{"compound": "ZnBeGe₂N₄", "space_group": "Pmn2₁", "system": "element: Ge", "method": "r²SCAN+rVV10, harmonic", "root-mean-square displacement of Ge along one axis at 298 K by r2SCAN with dispersion forces [Å]": 0.052}
{"compound": "GeIr₂Se₂S", "space_group": "P2₁", "system": "element: Ge", "method": "r²SCAN+rVV10, harmonic", "root-mean-square displacement of Ge along one axis at 298 K by r2SCAN with dispersion forces [Å]": 0.058}